3 Mg atoms clustered on an α-cristobalite SiO2(101) surface having 4.9 single surface hydroxyls (one OH per Si) per nm² (lowest flat-lying form) was studied in r2SCAN+rVV10 (remark: may include a change of the surface itself), where its shortest Mg-Mg distance in the cluster equals 3.12 Å, its d_min to surface O equals 2.15 Å, its total Bader charge of the cluster equals 0.32 e, its net Hirshfeld spin moment of the cluster equals 0.0 μ_B and its binding energy of the cluster to the surface, relative to the free cluster in the same frozen geometry (positive if bound) equals 0.75 eV.
Mg_4 on Si(111):CH3, one CH3 per outermost Si atom (lowest heaped or upright form) was studied in r2SCAN+rVV10, where its shortest Mg-Mg distance in the cluster equals 3.04 Å, its d_min to surface H equals 3.53 Å, its total Bader charge of the cluster equals 0.10 e, its net Hirshfeld spin moment of the cluster equals 0.0 μ_B and its binding energy of the cluster to the surface, relative to the free cluster in the same frozen geometry (positive if bound) equals 0.32 eV.
a 4-atom Mg cluster on θ-TaN(0001) with a full layer of NH in the sites of the next N (lowest flat-lying form) was studied in DFT (PBEsol) (remark: an idealized termination), where its shortest Mg-Mg distance in the cluster equals 2.91 Å, its d_min to surface N equals 2.09 Å, its total Bader charge of the cluster equals 4.37 e, its net Hirshfeld spin moment of the cluster equals 0.0 μ_B and its binding energy of the cluster to the surface, relative to the free cluster in the same frozen geometry (positive if bound) equals 5.27 eV.
Within r2SCAN+rVV10, the Mg_n cluster (n = 3) on a 4H-SiC(0001) slab with all top Si atoms singly H-terminated (lowest flat-lying form) is found to have a shortest Mg-Mg distance in the cluster of 3.19 Å, a d_min to surface H of 3.16 Å, a total Bader charge of the cluster of 0.15 e, a net Hirshfeld spin moment of the cluster of 0.0 μ_B and a binding energy of the cluster to the surface, relative to the free cluster in the same frozen geometry (positive if bound) of 0.40 eV.